First-principles data

formula; symmetry; system; functional; remark; result
ferrous pseudobrookite (iron dititanate); -; (001) face, t_film = 20.0 Å; HSE; -; theoretical band gap 1.97 eV
InPS2Se2; P1, No. 1; Ga_In, 1/6 substitution; DD-r2SCANH; -; "theoretical width of the largest electronic gap close to E_F 3.358 eV; theoretical HOMO-LUMO gap 3.358 eV"
GaAl2As3; Pmn21, No. 31; -; optB88-vdW; doubtful: it includes the strain energy of another functional's geometry; ΔE_f -0.52 eV/atom
CsLaPbF6; P321, No. 150; -; r²SCAN; -; volume per atom 17.2 Å^3/atom
TiTaCo2Al4; P4mm, No. 99; Zn_Al (next to 4 Co and 4 Ti), dopant: Zn, 25%; PBEsol+DMFT; -; "largest persistent d-electron local moment in the paramagnet 0.242 μB; largest instantaneous d-shell magnetic moment 1.661 μB"
YCo2Si2; I4/mmm, No. 139; -; r²SCAN; -; ΔE_f -0.79 eV/atom
tantalum digermanide; P3212, No. 153; W_Ta, 1/9 substitution; r²SCAN; -; ΔE_sub 1.21 eV
Sc3AsSe2 (010); C2/m, No. 12; t_film = 17.2 Å; r²SCAN; -; density of states N(E) averaged over approximately E_F ± 0.2 eV 0.546 states/eV per atom
BeCd3SeTe3; Cm, No. 8; -; HISS; -; "hole effective mass (harmonic mean over directions) 0.344 m₀; shear modulus (VRH average) 19.20 GPa; aggregate Young's modulus Y (VRH) 50.82 GPa; highest Γ-point phonon frequency of the simulation cell 429.8 cm⁻¹; Voigt-Reuss-Hill Poisson ratio ν_VRH 0.324; longitudinal sound speed in the polycrystalline material 3.614 km s⁻¹"
Ga3AlN2As2; P1, No. 1; -; HSE; -; theoretical band gap 0.00 eV
Janus SnSSe; P3m1, No. 156; two-dimensional crystal, 1 layer thick; LDA; doubtful; conduction band minimum below the vacuum level 5.67 eV
Sr2HfSnO6; P21/c, No. 14; neutral Sn_Sr, 40 atoms per supercell, pure elements as reference; LDA; doubtful: it includes the strain energy of another functional's geometry; E_form 5.01 eV
Nb4AlC2As; P-6m2, No. 187; neutral Al_i, 32 atoms/cell; rev-vdW-DF2; -; density of states N(E) averaged over approximately E_F ± 0.4 eV 0.393 states/eV per atom
TiMoCoAl; F-43m, No. 216; Fe_Mo, 1/8 substitution; r²SCAN; -; "a 6.114 angstrom; mean distance between the dopant and its 8 nearest neighbours 2.592 angstrom; relative change in mean atomic volume -1.110 %"
SrPdRuGe2; I-4m2; -; HSE; doubtful: it includes the strain energy of another functional's geometry; ΔE_f -0.70 eV/atom
Mg2YPt9; P4/mmm, No. 123; Cu_Mg, 1/4 substitution; OFR2; -; density of states N(E) averaged over approximately E_F ± 0.4 eV 0.801 states/eV per atom
4Ha-niobium diselenide; -; Zn_Nb (site 2 of 3), 1/12 substitution; r2SCAN+D3(BJ); -; "a 3.471 angstrom; c-axis length 25.32 angstrom; mean distance between the dopant and its 6 nearest neighbours 2.679 angstrom; relative change in mean atomic volume 0.852 %"
BaAuZnIn; R3m, No. 160; neutral Zn_Au, 32 atoms per supercell, pure elements as reference; GGA-PBEsol; -; E_form 0.88 eV
Hf2Zr3Se7Te3; Cm, No. 8; two-dimensional crystal, 2 ML; r2SCAN+D3(BJ); -; energy of cleavage 0.36 J/m2
Al4PAsSb2 (010); Cm, No. 8; t_film = 8.3 Å; HSE; -; theoretical direct band gap 1.832 eV
Li2ZnGeSe4; Pc; Na substituting for Li (site 1 of 2), 1 in 8; r²SCAN; -; ΔE_sub 0.29 eV
Nd2CN2O2; P-3m1; -; r²SCAN; -; largest local spin magnetic moment μ_spin 2.897 μB
Sc3Ni4P4; C2/m; -; LDA; -; density of states N(E) averaged over approximately E_F ± 0.4 eV 0.385 states/eV per atom
In3GaP3Sb (010); Amm2, No. 38; t_film = 20.9 Å; HSE; -; theoretical direct band gap 0.725 eV
rock-salt CrN; Fm-3m; (001) surface, 6.1 Å film; rMS-RPBEl; "not the ground state; doubtful"; surface formation energy 1.34 J/m2
Al5P2As2Sb; Cm, No. 8; Ge_Al (next to 1 As and 3 P), 1/15 substitution; GGA-PBEsol; doubtful; "total magnetic moment per cell 0.251 μB; largest local spin magnetic moment μ_spin 0.037 μB"
Ti5Ge3; P63/mcm, No. 193; Cd_Ge, 1/12 substitution; HSE12s; -; density of states N(E) averaged over approximately E_F ± 0.4 eV 0.450 states/eV per atom
CuInGa3; P21/m, No. 11; -; r²SCAN; -; density of states N(E) averaged over approximately E_F ± 0.2 eV 0.312 states/eV per atom
La4Zr3O12; R-3, No. 148; neutral La_Zr (site 2 of 2), 38 atoms/cell; r²SCAN; -; "total magnetic moment per cell 1 μB; largest local spin magnetic moment μ_spin 0.284 μB"
OsIn3; P42/mnm, No. 136; -; PET-OMat-S (machine-learned potential); -; volume per atom 23.3 Å^3/atom
Th4N2Bi2SO; C222, No. 21; -; HSE; -; theoretical band gap 0.62 eV
La2Rh3CuGa4; P-4m2, No. 115; -; HSE; -; ΔE_f -0.82 eV/atom